Computed values

crystal; symmetry; functional; remark; result
orthorhombic La2Pt3; Cmce, #64; r²SCAN; -; "absorption cross section per particle volume (C_abs/V) for a small sphere immersed in water, 400 to 700 nm 13 μm²/μm³; absorption cross section per particle volume (C_abs/V) for a small sphere immersed in water, 700 to 1350 nm 6.2 μm²/μm³"
Sc4Sn3; I-43d; r²SCAN; -; "Sc 3d partial density of states at the Fermi level per eV per Sc atom 0.28; Sn 5s partial density of states at the Fermi level per eV per Sn atom 0.001; Sn 5p partial density of states at the Fermi level per eV per Sn atom 0.011"
ZrOF2; Pnna; r²SCAN; -; "bulk-to-shear modulus ratio 2.89; speed of sound (longitudinal) 3.66 km/s; transverse wave speed c_T 1.78 km/s; average elastic wave velocity v_m 2.00 km/s; θ_D 228 K; glass limit of κ_lat 0.59 W/(m·K)"
orthorhombic Hf2AlB2; Cmmm, #65; r²SCAN; metallic, and in good metals electrons carry most of the heat; "bulk-to-shear modulus ratio 1.30; speed of sound (longitudinal) 5.88 km/s; transverse wave speed c_T 3.62 km/s; average elastic wave velocity v_m 4.00 km/s; θ_D 504 K; glass limit of κ_lat 1.3 W/(m·K)"
tetragonal Mg2ZrCo; P4mm, #99; r²SCAN; -; density of states at the Fermi level 0.46 per eV per atom
orthorhombic TlNpF5; Immm, #71; r2SCAN+U; -; unsigned on-site spin magnetic moment (Np, w/ SOC) 2.42 Bohr magnetons
monoclinic K2UBr4Cl2; C2/m, #12; r2SCAN+U; -; "distance to the convex hull 16 meV per atom; theoretical density 3.72 g/cc"
orthorhombic RhPO4; Imma, #74; r²SCAN; -; bulk modulus 125 GPa
monoclinic K4Si(P2S6)2; C2/c, #15; r2SCAN+rVV10; -; "first-neighbor distance r(P–S) 1.96 Å; first-neighbor distance r(Si–S) 2.13 Å; first-neighbor distance r(K–S) 3.15 Å"
spinel CoCr2O4; -; r2SCAN+U; -; "11 component of the elastic stiffness tensor in Voigt notation 277 GPa; 12 component of the elastic stiffness tensor in Voigt notation 159 GPa; 44 component of the elastic stiffness tensor in Voigt notation 103 GPa"
K2NpBr4Cl2; C2/m; r2SCAN+rVV10; -; "conduction-band effective mass at 22° from the normal to the (001) plane 23 m0; electron effective mass along b 44 m0"
La2FeCo2; Immm; r²SCAN; -; "mean La Bader volume 22.9 Å3; mean Fe Bader volume 17.7 Å3; mean Co Bader volume 18.6 Å3"
trigonal LiYbAlCl6; P-31c, #163; r²SCAN; -; "density-of-states mass of conduction electrons 2.9 m0; effective DOS N_c (T = 300 K) 1.2e+20 cm⁻³; energy of the next conduction band above the lowest one 0.17 eV; E(VB) − E(VB−1) 0.00 eV"
orthorhombic ScCu3; Pmmn, #59; r²SCAN; -; "Sc 3d partial density of states at the Fermi level per eV per Sc atom 0.73; Cu 3d partial density of states at the Fermi level per eV per Cu atom 0.084"
monoclinic FeHP2O7; P2_1/c, #14; r2SCAN+U; -; "number of electrons in occupied 2p states per O atom 5.1; centroid of the occupied O 2p PDOS (E_VBM = 0) -2.99 eV"
monoclinic Ti4Ta2In3N3; C2/c, #15; r²SCAN; -; "mean Ti Bader volume 10.2 Å3; mean Ta Bader volume 15.8 Å3; mean In Bader volume 23.0 Å3; mean N Bader volume 11.1 Å3"
rhombohedral Li2CaPbCl6; R3, #146; r2SCAN + SOC; -; "hole-band spin splitting 20 meV; spin splitting of the conduction band 110 meV; conduction-band spin-splitting coefficient α 0.48 eV Å"
orthorhombic Ag2NiGaF7; Imma, #74; r2SCAN+U; -; energy separation to the next valence band of the same spin 0.00 eV
monoclinic Na2Cd3Br8; C2/m, #12; r²SCAN; -; bandgap (r2SCAN, SOC not included) 3.44 eV
alpha-NaCuPO4; -; r2SCAN+U; -; "largest local spin moment inside an integration sphere 0.73 Bohr magnetons; avg. spin splitting (VBM − 1 eV to VBM) 0.013 eV; average spin splitting within 1 eV above the conduction band minimum 0.004 eV; energy of the most stable non-altermagnetic spin configuration with respect to the most stable altermagnetic one 1.9 meV per magnetic atom"
HfZr5C4; C2/m; r²SCAN; -; "width of the energy range where the principal components of Re ε differ in sign 0.00 eV; mean imaginary part of the interband dielectric function from 800 to 2500 nm 30"
tetragonal Li2CeNdO2Te2; P4mm, #99; r²SCAN; -; magnitude of the Ce spin magnetic moment with spin-orbit coupling, excluding Nd 4f moments 0.91 Bohr magnetons
hexagonal KV3Si2O9; P6_3/mmc, #194; r2SCAN+U; -; "first-neighbor distance r(Si–O) 1.63 Å; first-neighbor distance r(V–O) 1.92 Å; first-neighbor distance r(K–O) 2.76 Å"
cubic TiNb2Pd; F-43m, #216; r²SCAN; -; "mean net atomic charge of Ti from Bader analysis 1.18 e; mean net atomic charge of Nb from Bader analysis 0.16 e; mean net atomic charge of Pd from Bader analysis -1.49 e"